DFT results

AgLi₅Cl₆ [#12] was studied in vdW-DF-C09 (remark: doubtful: it includes the strain energy of another functional's geometry), where its heat of formation equals -1.96 eV per atom.

Within PET-OMat-S (machine-learned potential), PtCoSTe [R3m] (remark: doubtful: it includes the strain energy of another functional's geometry) is found to have a heat of formation of -0.10 eV per atom.